DFT results

PBEsol on HSE06 geometries predicts that a substitutional Mo impurity in diamond cubic Si (Fd-3m, No. 227) (charge 0, spin 1, about Td symmetry, nucleus: Si with 4 Si at 2.35 to 2.36 Å, 3.89 Å from the atom with the most spin, mean of 12 alike) has a spin density integrated over the atom's Voronoi cell of 0.018 electrons.